{"compound": "ScSbS3", "space_group": "P21/m, monoclinic", "method": "r2SCAN+rVV10", "calculated band gap [eV]": 0.89}
{"compound": "MgBa4Si2N6", "space_group": "Fddd, orthorhombic", "method": "r2SCAN", "calculated band gap [eV]": 1.93}
{"compound": "CrScTeO6", "space_group": "P-31c, trigonal", "method": "r2SCAN+U", "calculated band gap [eV]": 2.76}
{"compound": "wurtzite BeS", "space_group": "P63mc, hexagonal", "method": "r2SCAN", "calculated band gap [eV]": 4.09, "experiment": "BeS (F-43m): band gap = 5.5 eV"}